First-principles data

ωB97X-D3(BJ) run on gaseous Ti(NH2)4, name: tetraamidotitanium finished: charge on the Ti atom from Hirshfeld population analysis (HPA) = 0.58 e, net Hirshfeld charge per NH₂ group = -0.15 e
ωB97X-D3(BJ) run on gaseous TiCl4(AsH3)⁺, doublet, cation of: (arsine)tetrachlorotitanium finished: charge on the Ti atom from Hirshfeld population analysis (HPA) = 0.43 e, minimum Hirshfeld charge on a single Cl atom = -0.03 e, most positive chlorine Hirshfeld atomic charge = 0.00 e, Hirshfeld charge on the arsine ligand = 0.67 e, Hirshfeld ρs(Ti) = 0.00, minimum Hirshfeld atomic spin population ρs(Cl) = 0.00
ωB97X-D3(BJ) run on gaseous TiBr2⁺, doublet, cation of: titanium dibromide finished: charge on the Ti atom from Hirshfeld population analysis (HPA) = 0.88 e, partial charge per Br atom (Hirshfeld) = 0.06 e, Hirshfeld ρs(Ti) = 1.04, unpaired spin population on each bromine from Hirshfeld analysis = -0.02
ωB97X-D3(BJ) run on gaseous TiCl4(PMe3)⁺, doublet, cation of: tetrachloro(trimethylphosphine)titanium finished: charge on the Ti atom from Hirshfeld population analysis (HPA) = 0.41 e, minimum Hirshfeld charge on a single Cl atom = -0.07 e, most positive chlorine Hirshfeld atomic charge = -0.02 e, Hirshfeld charge on the trimethylphosphine ligand = 0.83 e, Hirshfeld ρs(Ti) = 0.02, minimum Hirshfeld atomic spin population ρs(Cl) = 0.00
ωB97X-D3(BJ) run on gaseous Ti(iPr)(OMe)3⁻, doublet, anion of: isopropyltrimethoxotitanium finished: charge on the Ti atom from Hirshfeld population analysis (HPA) = 0.46 e, net Hirshfeld charge on the isopropyl fragment = -0.38 e, lowest net charge (Hirshfeld) on an individual methoxido ligand = -0.38 e, most positive Hirshfeld partial charge on a single methoxide ligand = -0.34 e, Hirshfeld ρs(Ti) = 0.90, Hirshfeld spin population on the isopropyl ligand = 0.03
ωB97X-D3(BJ) run on gaseous TiF4, name: titanium tetrafluoride finished: charge on the Ti atom from Hirshfeld population analysis (HPA) = 0.84 e, partial charge per F atom (Hirshfeld) = -0.21 e
ωB97X-D3(BJ) run on gaseous TiCl(OMe)2⁺, singlet, cation of: chlorodimethoxotitanium finished: charge on the Ti atom from Hirshfeld population analysis (HPA) = 0.94 e, charge on the Cl atom from Hirshfeld population analysis (HPA) = -0.06 e, q_Hirshfeld per OCH₃ ligand = 0.06 e
ωB97X-D3(BJ) run on gaseous Ti(iPr)(OMe)3, name: isopropyltrimethoxotitanium finished: charge on the Ti atom from Hirshfeld population analysis (HPA) = 0.59 e, net Hirshfeld charge on the isopropyl fragment = -0.11 e, q_Hirshfeld per OCH₃ ligand = -0.16 e
ωB97X-D3(BJ) run on gaseous Ti(SiH3)Cl3⁺, doublet, rearranged, cation of: trichloro(silyl)titanium finished: charge on the Ti atom from Hirshfeld population analysis (HPA) = 0.51 e, minimum Hirshfeld charge on a single Cl atom = -0.06 e, most positive chlorine Hirshfeld atomic charge = 0.12 e, Hirshfeld ρs(Ti) = 0.95, minimum Hirshfeld atomic spin population ρs(Cl) = -0.01, maximum Hirshfeld Nα − Nβ on one Cl atom = 0.03
ωB97X-D3(BJ) run on gaseous Ti(NH2)⁻, triplet, anion of: amidotitanium finished: charge on the Ti atom from Hirshfeld population analysis (HPA) = -0.63 e, Hirshfeld charge on the NH2 ligand = -0.37 e, Hirshfeld ρs(Ti) = 1.97, Hirshfeld spin population of the amido group = 0.03
ωB97X-D3(BJ) run on gaseous TiH2⁻, quartet, anion of: titanium dihydride (remark: a ground state's spin is unsure) finished: charge on the Ti atom from Hirshfeld population analysis (HPA) = -0.41 e, partial charge per H atom (Hirshfeld) = -0.29 e, Hirshfeld ρs(Ti) = 2.92, unpaired spin population on each hydrogen from Hirshfeld analysis = 0.04
ωB97X-D3(BJ) run on gaseous TiMeF⁻, doublet, anion of: fluoro(methyl)titanium finished: charge on the Ti atom from Hirshfeld population analysis (HPA) = -0.23 e, Hirshfeld charge of the methyl ligand = -0.40 e, charge on the F atom from Hirshfeld population analysis (HPA) = -0.36 e, Hirshfeld ρs(Ti) = 1.03, spin population on the CH₃ ligand from Hirshfeld analysis = -0.03, Hirshfeld ρs(F) = 0.01
ωB97X-D3(BJ) run on gaseous TiCl3(OiPr)⁺, doublet, cation of: trichloro(isopropoxo)titanium (remark: the ion is at best metastable) finished: charge on the Ti atom from Hirshfeld population analysis (HPA) = 0.54 e, minimum Hirshfeld charge on a single Cl atom = -0.03 e, most positive chlorine Hirshfeld atomic charge = -0.02 e, total Hirshfeld charge of the OCH(CH₃)₂ fragment = 0.53 e, Hirshfeld ρs(Ti) = 0.00, minimum Hirshfeld atomic spin population ρs(Cl) = 0.00
ωB97X-D3(BJ) run on gaseous Ti(OMe)3(SMe)⁺, doublet, cation of: (methanethiolato)trimethoxotitanium finished: charge on the Ti atom from Hirshfeld population analysis (HPA) = 0.66 e, lowest net charge (Hirshfeld) on an individual methoxido ligand = -0.05 e, most positive Hirshfeld partial charge on a single methoxide ligand = -0.03 e, Hirshfeld charge on the methanethiolato ligand = 0.46 e, Hirshfeld ρs(Ti) = 0.01, minimum Hirshfeld spin on an individual OCH₃ fragment = 0.00
ωB97X-D3(BJ) run on gaseous Ti(NH3)⁺, quartet, cation of: amminetitanium finished: charge on the Ti atom from Hirshfeld population analysis (HPA) = 0.65 e, ammine ligand charge (Hirshfeld) = 0.35 e, Hirshfeld ρs(Ti) = 2.94, net Hirshfeld spin of the NH3 fragment = 0.06
ωB97X-D3(BJ) run on gaseous TiCpCl, name: chloro(cyclopentadienyl)titanium finished: charge on the Ti atom from Hirshfeld population analysis (HPA) = 0.38 e, sum of Hirshfeld atomic charges over the C5H5 ligand = -0.08 e, charge on the Cl atom from Hirshfeld population analysis (HPA) = -0.30 e, Hirshfeld ρs(Ti) = 1.81, cyclopentadienyl ligand spin population from Hirshfeld analysis = 0.17, Hirshfeld ρs(Cl) = 0.03
ωB97X-D3(BJ) run on gaseous TiCl2(OH)⁺, singlet, cation of: dichloro(hydroxo)titanium finished: charge on the Ti atom from Hirshfeld population analysis (HPA) = 0.91 e, partial charge per Cl atom (Hirshfeld) = 0.03 e, net Hirshfeld charge of the hydroxide ligand = 0.03 e
ωB97X-D3(BJ) run on gaseous Ti(NEtMe)3⁺, singlet, rearranged, cation of: tris(ethylmethylamido)titanium finished: charge on the Ti atom from Hirshfeld population analysis (HPA) = 0.52 e
ωB97X-D3(BJ) run on gaseous TiCp2Me⁺, singlet, cation of: bis(cyclopentadienyl)(methyl)titanium finished: charge on the Ti atom from Hirshfeld population analysis (HPA) = 0.47 e, Hirshfeld partial charge on each cyclopentadienyl group = 0.29 e, Hirshfeld charge of the methyl ligand = -0.05 e
ωB97X-D3(BJ) run on gaseous TiPhCl3⁻, doublet, anion of: trichloro(phenyl)titanium finished: charge on the Ti atom from Hirshfeld population analysis (HPA) = 0.32 e, Hirshfeld charge on the phenyl ligand = -0.38 e, minimum Hirshfeld charge on a single Cl atom = -0.32 e, most positive chlorine Hirshfeld atomic charge = -0.29 e, Hirshfeld ρs(Ti) = 0.89, Hirshfeld spin population on the phenyl ligand = 0.04
ωB97X-D3(BJ) run on gaseous TiCl(OH), name: chloro(hydroxo)titanium finished: charge on the Ti atom from Hirshfeld population analysis (HPA) = 0.51 e, charge on the Cl atom from Hirshfeld population analysis (HPA) = -0.29 e, net Hirshfeld charge of the hydroxide ligand = -0.22 e, Hirshfeld ρs(Ti) = 1.97, Hirshfeld ρs(Cl) = 0.02, Hirshfeld spin population on the hydroxo ligand = 0.02
ωB97X-D3(BJ) run on gaseous Ti(NEt2)2, name: bis(diethylamido)titanium finished: charge on the Ti atom from Hirshfeld population analysis (HPA) = 0.31 e, Hirshfeld charge on each diethylamido ligand = -0.15 e, Hirshfeld ρs(Ti) = 1.83, Hirshfeld spin population on each diethylamido ligand = 0.08
ωB97X-D3(BJ) run on gaseous TiH2F2⁺, doublet, rearranged, cation of: difluorodihydridotitanium finished: charge on the Ti atom from Hirshfeld population analysis (HPA) = 1.11 e, partial charge per H atom (Hirshfeld) = 0.11 e, partial charge per F atom (Hirshfeld) = -0.17 e, Hirshfeld ρs(Ti) = 0.97, unpaired spin population on each hydrogen from Hirshfeld analysis = 0.02, unpaired spin population on each fluorine from Hirshfeld analysis = 0.00
ωB97X-D3(BJ) run on gaseous TiH2Cl⁺, triplet, rearranged, cation of: chlorodihydridotitanium finished: charge on the Ti atom from Hirshfeld population analysis (HPA) = 0.92 e, partial charge per H atom (Hirshfeld) = 0.10 e, charge on the Cl atom from Hirshfeld population analysis (HPA) = -0.12 e, Hirshfeld ρs(Ti) = 1.90, unpaired spin population on each hydrogen from Hirshfeld analysis = 0.03, Hirshfeld ρs(Cl) = 0.04